At the PBEsol level, orthorhombic SiN (silicon mononitride) [Pnnm, No. 58] shows a mean electronic relative permittivity of 5.351 and a long-wavelength refractive index (mean over directions) of 2.313. In experiments on SiN (phase not stated), the refractive index is 2.2 (at 1550 nm, LPCVD film, nominal composition).